First-principles data

NiAuS2 [R-3m]
functional: r2SCAN
avg. Bader vol. (Ni): 9.4 Å^3
avg. Bader vol. (Au): 24.0 Å^3
avg. Bader vol. (S): 18.5 Å^3